compound; case; method; remark; result
4-layer stack of BN in Ab Bc Cb Ba stacking; stacking listed bottom to top, anions in uppercase; rev-vdW-DF2 with spin-orbit coupling; not checked against measurements; "electrostatic potential offset of layer 2 relative to layer 1 (averaged over each layer's atoms, layers labelled from the bottom) 160.8 mV; electrostatic potential offset of layer 3 relative to layer 2 (averaged over each layer's atoms, layers labelled from the bottom) 6.6 mV; electrostatic potential offset of layer 4 relative to layer 3 (averaged over each layer's atoms, layers labelled from the bottom) 105.0 mV"
a 4-layer stack of WSe2 in AbA BcB CbC AcA stacking; sites lettered from the bottom, anions in capitals; optB86b-vdW; not checked against measurements; "electrostatic potential offset of layer 2 relative to layer 1 (averaged over each layer's atoms, layers labelled from the bottom) -40.2 mV; electrostatic potential offset of layer 3 relative to layer 2 (averaged over each layer's atoms, layers labelled from the bottom) 0.0 mV; electrostatic potential offset of layer 4 relative to layer 3 (averaged over each layer's atoms, layers labelled from the bottom) 40.2 mV"
a 5-layer stack of WS2 in AbA CaC BcB CbC BaB stacking; sites lettered from the bottom, anions in capitals; HSE06 on r²SCAN+rVV10 geometries; not checked against measurements; "electrostatic potential offset of layer 2 relative to layer 1 (averaged over each layer's atoms, layers labelled from the bottom) 54.8 mV; electrostatic potential offset of layer 3 relative to layer 2 (averaged over each layer's atoms, layers labelled from the bottom) 49.3 mV; electrostatic potential offset of layer 4 relative to layer 3 (averaged over each layer's atoms, layers labelled from the bottom) -0.2 mV; electrostatic potential offset of layer 5 relative to layer 4 (averaged over each layer's atoms, layers labelled from the bottom) -54.2 mV"
5-layer stack of MoS2 in AbA BcB AbA BcB CbC stacking; stacking listed bottom to top, anions in uppercase; DFT-LDA; not checked against measurements; "electrostatic potential offset of layer 2 relative to layer 1 (averaged over each layer's atoms, layers labelled from the bottom) -66.0 mV; electrostatic potential offset of layer 3 relative to layer 2 (averaged over each layer's atoms, layers labelled from the bottom) 78.7 mV; electrostatic potential offset of layer 4 relative to layer 3 (averaged over each layer's atoms, layers labelled from the bottom) -81.5 mV; electrostatic potential offset of layer 5 relative to layer 4 (averaged over each layer's atoms, layers labelled from the bottom) -15.3 mV"
4-layer stack of InSe in AbbA BccB CbbC BccB stacking; stacking listed bottom to top, anions in uppercase; optB86b-vdW; not checked against measurements; "electrostatic potential offset of layer 2 relative to layer 1 (averaged over each layer's atoms, layers labelled from the bottom) 7.8 mV; electrostatic potential offset of layer 3 relative to layer 2 (averaged over each layer's atoms, layers labelled from the bottom) -0.6 mV; electrostatic potential offset of layer 4 relative to layer 3 (averaged over each layer's atoms, layers labelled from the bottom) -17.7 mV"
MoSe2 with 4 layers stacked AbA, CaC, AbA, BaB from the bottom up; stacking listed bottom to top, anions in uppercase; DFT-LDA; not checked against measurements; "electrostatic potential offset of layer 2 relative to layer 1 (averaged over each layer's atoms, layers labelled from the bottom) 78.1 mV; electrostatic potential offset of layer 3 relative to layer 2 (averaged over each layer's atoms, layers labelled from the bottom) -64.4 mV; electrostatic potential offset of layer 4 relative to layer 3 (averaged over each layer's atoms, layers labelled from the bottom) -16.0 mV"
5-layer stack of GaSe in AbbA CaaC AbbA CaaC AbbA stacking; stacking listed bottom to top, anions in uppercase; rev-vdW-DF2; not checked against measurements; "electrostatic potential offset of layer 2 relative to layer 1 (averaged over each layer's atoms, layers labelled from the bottom) 37.5 mV; electrostatic potential offset of layer 3 relative to layer 2 (averaged over each layer's atoms, layers labelled from the bottom) -24.8 mV; electrostatic potential offset of layer 4 relative to layer 3 (averaged over each layer's atoms, layers labelled from the bottom) 24.8 mV; electrostatic potential offset of layer 5 relative to layer 4 (averaged over each layer's atoms, layers labelled from the bottom) -37.5 mV"